First-principles data

Ti2N (P42/mnm), vacancy-mediated migration of Cd, on Ti's site, paired with a vacancy of Ti by DFT-r2SCAN → local magnetic moment on Cd in the transition state 0 μB, V_rel (saddle point) 3.3 Å^3, closest Cd-N contact in the saddle-point configuration 2.52 Å, closest Cd-Ti contact in the saddle-point configuration 2.66 Å
Ta2AlC (P63/mmc), vacancy-mediated migration of Cd, on Al's site, paired with a vacancy of Al by DFT-r2SCAN → local magnetic moment on Cd in the transition state 0 μB, V_rel (saddle point) 6.1 Å^3, closest Cd-Ta contact in the saddle-point configuration 2.85 Å, closest Cd-Al contact in the saddle-point configuration 2.96 Å